DFT results

crystal  symmetry  method  volume per atom [Å3/atom]
monoclinic LiPtLa2InMg3  #8  r2SCAN  24
monoclinic Ti6Si2CN2  #5  PBEsol  13
orthorhombic hafnium palladium germanide HfPdGe  #62  r2SCAN  17
cubic calcium cadmium silicide Ca2CdSi  #225  r2SCAN  25
orthorhombic Ag-Cu-Sn compound Ag2CuSn  #59  PBEsol  17
tetragonal rhodium zinc silicide Rh5Zn4Si  #123  SevenNet-0 (machine-learned potential)  14
tetragonal Ti-Au compound TiAu4  #87  PBEsol  17
orthorhombic ordered NbMo0.5W0.5Se4  #25  HSE06+D3(BJ)  20
monoclinic Pd-In-Sn compound Pd6In3Sn5  #8  PBEsol  21
InGa4NAs4  Cm  PET-OMAD-S (machine-learned potential)  21
rhombohedral Sc-Hf-Pd compound Sc3HfPd4  #166  r2SCAN  18
YScInN3  P4/nmm  HSE06  13
tetragonal Ba-Y-In compound BaY4In5  #123  r2SCAN  29
orthorhombic yttrium scandium oxide YSc3O6  #31  MACE-MPA-0 (machine-learned potential)  12
monoclinic ScLiNaSbS4  #10  r2SCAN  20
orthorhombic ordered KNi2Te1.5Se0.5  #38  HISS  23